Computed values

formula & symmetry & system & theory & remark & result \\
\hline
corundum (Al$_{2}$O$_{3}$) & - & Co$_{\mathrm{i}}$, charge +1, spin 1, about S6 symmetry, nucleus: Al with 6 O at 1.84 to 1.97 Å, 3.68 Å from the atom with the most spin, mean of 6 alike & r2SCAN on HSE06 geometries & the sign means little, as η is near 1 & ²⁷Al quadrupolar coupling constant -2.13 MHz \\
wurtzite AlN & P63mc & S on N's site next to Zn on Al's site, charge +1, spin 1/2, about Cs symmetry, nucleus: Al with 4 N at 1.89 to 1.91 Å, 1.91 Å from the atom with the most spin & HSE06 & - & ²⁷Al quadrupolar coupling constant 3.55 MHz; EFG asymmetry parameter η 0.32; N↑ − N↓ in the atom's Voronoi cell -0.004 electrons; spin-up minus spin-down s occupation in the atom's PAW sphere -0.002 electrons; p-orbital spin population in the atom's PAW sphere -0.005 electrons; d-orbital spin population in the atom's PAW sphere 0.002 electrons \\